At the r²SCAN level, F solute at the Σ9(221)[1-10] STGB in bcc Mo (one solute atom per 0.89 nm²) (remark: not checked against measurements) shows a free-surface segregation energy from a substitutional site in bulk Mo (negative if bound) (solute left where the cleavage finds it) of -5.40 eV.